Computed values

formula  space group  system  theory  remark  result
Hf$_{4}$CN$_{3}$  P4/mmm  -  DFT-r2SCAN  -  calculated band gap 0.00 eV
Ru8Si9Ge3  C2  -  DFT-r2SCAN  doubtful: the cells may differ in a second way, such as a distortion that only some of them made, so their differences needn't come from the stated change  mean electron mass 1.85 electron masses
ordered InP$_{0.5}$As$_{0.375}$Sb$_{0.125}$  P3m1  neutral In$_{i}$ defect, 48-atom supercell, elemental reference states  r2SCAN+D3(BJ)-ATM  -  defect formation energy 2.25 eV
HfZr$_{2}$N  Immm  -  MACE-MPA-0 (machine-learned potential)  -  lowest optical phonon at the zone centre (negative if imaginary) 107.5 cm⁻¹
Zr$_{3}$PdNi$_{3}$As$_{4}$  Pm  neutral Pd$_{Ni}$ defect (11-fold site), 33-atom supercell, elemental reference states  DFT-r2SCAN  -  defect formation energy -0.11 eV
La2FeSnO6 (lanthanum iron tin oxide)  R-3  Fe_La[0], 40-atom supercell  r2SCAN+rVV10  not the ground state; doubtful: the run may have ended in a false, metastable or unconverged electronic or spin state  calculated widest gap near the Fermi level 0.817 eV; calculated gap between filled and empty levels 0.266 eV
SrMg4  I4/m  -  DFT-PBEsol  -  lowest optical phonon at the zone centre (negative if imaginary) 64.40 cm⁻¹
L21 Co$_{2}$FeSi  -  Pt$_{Si}$ defect, on 1 of 8 sublattice sites  DFT-r2SCAN  doubtful: two programs disagree under PBEsol  density of states within about 0.4 eV of the Fermi level 0.324 states/eV per atom; net spin moment of the cell 44.38 μB